Crystal	Space group	Method	Remark	Result
Bi1 Ir1 O4	C2/c	r²SCAN	-	maximum local moment m<sub>max</sub> 0.53 Bohr magnetons; magnetization 0.00 T; abs((N_↑ − N_↓)/(N_↑ + N_↓)) at E<sub>F</sub> 0.00 %; E(lowest non-FM order) − E(FM) -10 meV per magnetic atom
Cr1 Li4 O6 Ti1	C2	r2SCAN+U	the magnetic order is undecided	maximum local moment m<sub>max</sub> 1.67 Bohr magnetons; magnetization 0.23 T; E(lowest non-FM order) − E(FM) 0.0 meV per magnetic atom
Ca4FeNi2C5	C2/m	r2SCAN+rVV10	-	maximum local moment m<sub>max</sub> 2.41 Bohr magnetons; magnetization 0.00 T; E(lowest non-FM order) − E(FM) -224 meV per magnetic atom
Mn1 Pd7	Fm-3m	r²SCAN	-	maximum local moment m<sub>max</sub> 4.27 Bohr magnetons; magnetization 0.63 T; abs((N_↑ − N_↓)/(N_↑ + N_↓)) at E<sub>F</sub> 57 %; E(lowest non-FM order) − E(FM) 28 meV per magnetic atom
B6 Mn2 Y1	Immm	r²SCAN	-	maximum local moment m<sub>max</sub> 1.94 Bohr magnetons; magnetization 0.00 T; abs((N_↑ − N_↓)/(N_↑ + N_↓)) at E<sub>F</sub> 0.00 %; E(lowest non-FM order) − E(FM) -134 meV per magnetic atom
Li4 Mn3 O16 Ti5	Cm	r2SCAN+U	the magnetic order is undecided	maximum local moment m<sub>max</sub> 4.04 Bohr magnetons; magnetization 0.20 T; E(lowest non-FM order) − E(FM) -25 meV per magnetic atom
Ge1 Ni1 O3	C2/c	r2SCAN+U+rVV10	-	maximum local moment m<sub>max</sub> 1.71 Bohr magnetons; magnetization 0.00 T; E(lowest non-FM order) − E(FM) -4 meV per magnetic atom
G-phase Nb<sub>6</sub>Co<sub>16</sub>Ge<sub>7</sub>	-	r²SCAN	-	maximum local moment m<sub>max</sub> 1.38 Bohr magnetons; magnetization 0.00 T; abs((N_↑ − N_↓)/(N_↑ + N_↓)) at E<sub>F</sub> 0.00 %; E(lowest non-FM order) − E(FM) -39 meV per magnetic atom
O12 Re1 Sc6	R-3	r2SCAN+rVV10	the magnetic order is undecided	maximum local moment m<sub>max</sub> 0.44 Bohr magnetons; magnetization 0.00 T; E(lowest non-FM order) − E(FM) 0.0 meV per magnetic atom
Co1 Fe4 Sm1	P-6m2	r²SCAN	4f moments left out	maximum local moment m<sub>max</sub> 2.81 Bohr magnetons; magnetization 1.48 T; abs((N_↑ − N_↓)/(N_↑ + N_↓)) at E<sub>F</sub> 52 %; E(lowest non-FM order) − E(FM) 109 meV per magnetic atom
Al2 Cu1 V1	P4/mmm	r2SCAN+rVV10	-	maximum local moment m<sub>max</sub> 1.38 Bohr magnetons; magnetization 0.00 T; abs((N_↑ − N_↓)/(N_↑ + N_↓)) at E<sub>F</sub> 0.00 %
MnRu4Ga3	I4/mmm	r²SCAN	-	maximum local moment m<sub>max</sub> 3.11 Bohr magnetons; magnetization 0.00 T; abs((N_↑ − N_↓)/(N_↑ + N_↓)) at E<sub>F</sub> 0.00 %; E(lowest non-FM order) − E(FM) -8 meV per magnetic atom
Li4Cu3Mn3Sn2O16	C2/m	r²SCAN	the magnetic order is undecided	maximum local moment m<sub>max</sub> 2.55 Bohr magnetons; magnetization 0.32 T; abs((N_↑ − N_↓)/(N_↑ + N_↓)) at E<sub>F</sub> 100 %; E(lowest non-FM order) − E(FM) -23 meV per magnetic atom
Cu7 Li1 Ni4	P4mm	r²SCAN	the magnetic order is undecided	maximum local moment m<sub>max</sub> 0.71 Bohr magnetons; magnetization 0.22 T; abs((N_↑ − N_↓)/(N_↑ + N_↓)) at E<sub>F</sub> 47 %; E(lowest non-FM order) − E(FM) 2 meV per magnetic atom
O28 Si7 Tc1 Y8	P1	PBE0	the magnetic order is undecided	maximum local moment m<sub>max</sub> 0.49 Bohr magnetons; magnetization 0.02 T
NaCeMo2O8	I-4	r²SCAN	the magnetic order is undecided	maximum local moment m<sub>max</sub> 0.94 Bohr magnetons; magnetization 0.07 T; E(lowest non-FM order) − E(FM) 0.0 meV per magnetic atom
HoFe6Ga6	Immm	r²SCAN	4f moments left out	maximum local moment m<sub>max</sub> 2.45 Bohr magnetons; magnetization 0.83 T; abs((N_↑ − N_↓)/(N_↑ + N_↓)) at E<sub>F</sub> 49 %; E(lowest non-FM order) − E(FM) 7 meV per magnetic atom
Al24 Ga7 Mn1 N32	Cm	r2SCANh	the magnetic order is undecided	maximum local moment m<sub>max</sub> 3.23 Bohr magnetons; magnetization 0.07 T
HfMnNi6	P63/mmc	r²SCAN	-	maximum local moment m<sub>max</sub> 3.68 Bohr magnetons; magnetization 0.68 T; abs((N_↑ − N_↓)/(N_↑ + N_↓)) at E<sub>F</sub> 28 %; E(lowest non-FM order) − E(FM) 154 meV per magnetic atom
Ir2 Sn1 V1	I4/mmm	r²SCAN	-	maximum local moment m<sub>max</sub> 1.53 Bohr magnetons; magnetization 0.00 T; abs((N_↑ − N_↓)/(N_↑ + N_↓)) at E<sub>F</sub> 0.00 %; E(lowest non-FM order) − E(FM) -4 meV per magnetic atom
Cd1 Cu1 F4	I4/mcm	r2SCAN+U	-	maximum local moment m<sub>max</sub> 0.79 Bohr magnetons; magnetization 0.00 T; E(lowest non-FM order) − E(FM) -1 meV per magnetic atom
B1 O6 V3	Pnma	r2SCAN+U	-	maximum local moment m<sub>max</sub> 1.51 Bohr magnetons; magnetization 0.72 T; E(lowest non-FM order) − E(FM) 2 meV per magnetic atom
Cr3 Ni5	Cmmm	r²SCAN	-	maximum local moment m<sub>max</sub> 2.56 Bohr magnetons; magnetization 0.57 T; abs((N_↑ − N_↓)/(N_↑ + N_↓)) at E<sub>F</sub> 33 %
Al2 O9 V4	C2/c	r2SCAN+U	the magnetic order is undecided	maximum local moment m<sub>max</sub> 1.51 Bohr magnetons; magnetization 0.00 T